* H-passivated Si(100)-2×1 surface made up of H–Si–Si–H dimers, band of the symmetric C-H stretch of CH2 bonded to two C (mixed with the symmetric C-H stretch of CH2 bonded to C and Si; one mode per cell) at the reacting site after the step Si-H* + Si(nPr)(OMe)3 → Si-Si(nPr)(OMe)2* + MeOH, lateral cell size 1.2 nm²: r2SCAN+rVV10 (remark: the product may have lower forms) harmonic wavenumber 2983 cm-1, anharmonic wavenumber (Morse estimate) 2852 cm-1, harmonic wavenumber with D in place of H 2172 cm-1